DFT results

Crystal & System & Theory & Remark & Result \\
\hline
amorphous SiO2 surface bearing 4.1 OH groups per nm² & reaction OH* + phenol → OPh* + H2O, at a gas pressure of 10 Pa, in a 1.45 nm² simulation cell & transition-state theory on rev-vdW-DF2//r2SCAN+rVV10 & not checked against measurements; one patch of a glass that a learned potential made; the slab has a lower form & Arrhenius-form activation energy for release of the gaseous product from the surface at 250 °C 0.42 eV; common logarithm of k_des in s⁻¹ for the volatile product at 250 °C 11.6 \\
amorphous Ta2O5 surface bearing 4.7 OH groups per nm² & reaction O-H* + Ru(EtCp)2 → O-Ru(EtCp)* + EtCpH (Ru(EtCp)2 = bis(ethylcyclopentadienyl)ruthenium) at a full inhibitor layer of butanethiol (bound by BuSH + OH* → C4H9S* + H2O; 3.1 per nm²), less one molecule per cell,, at a gas pressure of 10 Pa, in a 1.27 nm² simulation cell & transition-state theory on optB88-vdW//r2SCAN+rVV10 & not checked against measurements; one patch of a glass that a learned potential made; the slab has a lower form; with estimated vibrations & Arrhenius-form activation energy for release of the gaseous product from the surface at 250 °C 1.21 eV; common logarithm of k_des in s⁻¹ for the volatile product at 250 °C 8.0 \\
TiN(111) + 1 ML O (next-layer N sites) + 1/3 ML H (on O) & reaction OH* + Hacac → acac* + H2O (Hacac = acetylacetone (enol)), at a gas pressure of 10 Pa, in a 0.93 nm² simulation cell & transition-state theory on optB88-vdW//r2SCAN+rVV10 & not checked against measurements & Arrhenius-form activation energy for release of the gaseous product from the surface at 250 °C 0.72 eV; common logarithm of k_des in s⁻¹ for the volatile product at 250 °C 8.9 \\
amorphous HfO2 surface bearing 6.7 OH groups per nm² & reaction O-H* + GaMe3 → O-GaMe2* + CH4 (GaMe3 = trimethylgallium), at a gas pressure of 10 Pa, in a 1.19 nm² simulation cell & transition-state theory on rev-vdW-DF2//r2SCAN+rVV10 & not checked against measurements; one patch of a glass that a learned potential made & Arrhenius-form activation energy for release of the gaseous product from the surface at 250 °C 0.08 eV; common logarithm of k_des in s⁻¹ for the volatile product at 250 °C 11.9 \\
amorphous TiO2 surface bearing 4.1 OH groups per nm² & reaction O-H* + HfCl4 → O-HfCl3* + HCl at a full inhibitor layer of butanethiol (bound by BuSH + OH* → C4H9S* + H2O; 2.7 per nm²), at a gas pressure of 10 Pa, in a 1.46 nm² simulation cell & transition-state theory on HSE06-D3(BJ)//r2SCAN+rVV10 & not checked against measurements; one patch of a glass that a learned potential made; with estimated vibrations & Arrhenius-form activation energy for release of the gaseous product from the surface at 250 °C 0.52 eV; common logarithm of k_des in s⁻¹ for the volatile product at 250 °C 10.8 \\
hydroxylated m-ZrO2(-111) with 4.5 bridging OH/nm² & reaction [C4H11O3P]* + Ru(tmm)(CO)3 → [C4H11O3P]Ru(tmm)(CO)2* + CO (Ru(tmm)(CO)3 = tricarbonyl(trimethylenemethane)ruthenium) at a full inhibitor layer of butylphosphonic acid (bound by BuPO3H2 + OH* → PC4H10O3* + H2O; 4.5 per nm²), at a gas pressure of 10 Pa, in a 1.33 nm² simulation cell & transition-state theory on r2SCAN+rVV10 & not checked against measurements; the reference layer relaxed to a lower form; the separated products may be too high; with estimated vibrations & Arrhenius-form activation energy for release of the gaseous product from the surface at 250 °C 0.45 eV; log10 of the frequency factor for desorption of the gaseous product in s⁻¹ at 250 °C 12.1; common logarithm of k_des in s⁻¹ for the volatile product at 250 °C 7.7 \\
β-Si3N4(0001) with 6.0 Si-H and 6.0 NH per nm² & reaction Si-H* + aniline → Si-NHPh* + H2, 1.50 nm² cell, gas at 10 Pa & transition-state theory on ωB97M-V//r2SCAN+rVV10 & not checked against measurements & Arrhenius-form activation energy for release of the gaseous product from the surface at 250 °C 0.02 eV; common logarithm of k_des in s⁻¹ for the volatile product at 250 °C 12.7 \\
amorphous WO3, OH coverage 4.1 nm⁻² (native WOx model) & reaction O-H* + Ru(dmpd)2 → O-Ru(dmpd)* + Hdmpd (Ru(dmpd)2 = bis(2,4-dimethylpentadienyl)ruthenium), at a gas pressure of 10 Pa, in a 1.46 nm² simulation cell & transition-state theory on rev-vdW-DF2//r2SCAN+rVV10 & not checked against measurements; one patch of a glass that a learned potential made & Arrhenius-form activation energy for release of the gaseous product from the surface at 250 °C 0.87 eV; common logarithm of k_des in s⁻¹ for the volatile product at 250 °C 11.5 \\
clean molybdenum (110) surface & reaction C4H11OSi* + H2 → SiMe3(OMe) + H* at a full inhibitor layer of methoxytrimethylsilane (bound by SiMe3(OMe) → SiC4H11O* + ½ H2; 2.6 per nm²), at a gas pressure of 10 Pa, in a 1.54 nm² simulation cell & transition-state theory on r2SCAN+rVV10 & this method missed its lab check on layers' densities and losses & Arrhenius-form activation energy for release of the gaseous product from the surface at 250 °C 0.82 eV; log10 of the frequency factor for desorption of the gaseous product in s⁻¹ at 250 °C 18.2; common logarithm of k_des in s⁻¹ for the volatile product at 250 °C 10.2 \\
Cu2O(100) with 5.6×10¹⁴ cm⁻² bridging OH (copper native oxide model) & reaction OH* + aniline → NHPh* + H2O, at a gas pressure of 10 Pa, in a 1.43 nm² simulation cell & transition-state theory on HSE06-D3(BJ)//r2SCAN+rVV10 & not checked against measurements & Arrhenius-form activation energy for release of the gaseous product from the surface at 250 °C 0.41 eV; common logarithm of k_des in s⁻¹ for the volatile product at 250 °C 11.6 \\
amorphous Al2O3 with 7.2 OH per nm² & reaction C2H5S* + H* → EtSH at a full inhibitor layer of ethanethiol (bound by EtSH + OH* → C2H5S* + H2O; 4.5 per nm²), 1.11 nm² cell & transition-state theory on rev-vdW-DF2//r2SCAN+rVV10 & r2SCAN+rVV10 missed its lab check on layers' densities and losses; one patch of a glass that a learned potential made; the slab has a lower form; with estimated vibrations & Arrhenius-form activation energy for release of the gaseous product from the surface at 250 °C 0.96 eV; common logarithm of k_des in s⁻¹ for the volatile product at 250 °C 8.0 \\
a-MoO3 surface (4.1 OH nm⁻²) representing the native oxide of molybdenum & reaction C3H9OSi* + H2O → C3H10OSi + OH* at a full inhibitor layer of (dimethylamino)trimethylsilane (bound by SiMe3(NMe2) + H* → SiC3H9* + C2H7N; 2.7 per nm²), at a gas pressure of 10 Pa, in a 1.46 nm² simulation cell & transition-state theory on HSE06-D3(BJ)//r2SCAN+rVV10 & r2SCAN+rVV10 missed its lab check on layers' densities and losses; one patch of a glass that a learned potential made & Arrhenius-form activation energy for release of the gaseous product from the surface at 250 °C 0.73 eV; common logarithm of k_des in s⁻¹ for the volatile product at 250 °C 11.7 \\
Si(100)-(2×1), with one H on each dimer atom & reaction Si-H* + HfI4 → Si-I* + HfHI3, 1.18 nm² cell, gas at 10 Pa & transition-state theory on r2SCAN+rVV10 & not checked against measurements & Arrhenius-form activation energy for release of the gaseous product from the surface at 250 °C 0.77 eV; log10 of the frequency factor for desorption of the gaseous product in s⁻¹ at 250 °C 18.2; common logarithm of k_des in s⁻¹ for the volatile product at 250 °C 10.8 \\